Computed values

1. a-InGaZnO₄, Zn atom (neighbours O at 1.90, 1.96 and 2.10 Å; H at 1.72 Å; nearest metal Zn at 2.94 Å; 1.72 Å from the defect) at an O vacancy holding one H (charge -1; as H on metal; the missing O was bonded to 3 In and 1 Zn; nearest metals In at 2.1 Å, Zn at 2.3 Å, In at 2.5 Å, In at 2.8 Å and Ga at 3.0 Å): LAK ΔSCF on r²SCAN geometries (remark: not checked against measurements; a learned potential made the glass; it may ionize in a larger cell; metals trap two of the electrons, and in HSE06 such forms are almost never as stable as charge +1; includes a lasting rearrangement of the glass; without the cell's charged background, about 0.2 eV higher per unit of positive charge) Zn 2p chemical shift in binding energy, referenced to the average of all Zn sites in the defect-free film 0.24 eV